Simulation summary

Crystal; Theory; Remark; Result
hexagonal Co(0001)/tetragonal HfO2(101) interface; r2SCAN+rVV10; -; "shortest film–substrate distance 2.02 Å; interface dipole (ID) 0.575 eV"
orthorhombic CaHfO3; hybrid DFT (HSE06); -; calculated bandgap energy 6.15 eV
trigonal CaCd2P2(0001) contacted by body-centered tetragonal In(101); r2SCAN+rVV10 with HSE06 band edges; this method failed a lab check: a barrier's change between two metals on one substrate; "n-SBH 1.18 eV; p-SBH 0.441 eV"
cubic LaPb3(100)/cubic CaO(100) interface; r2SCAN+rVV10; this method failed a lab check: work of separation; work of separation 1.17 J m⁻²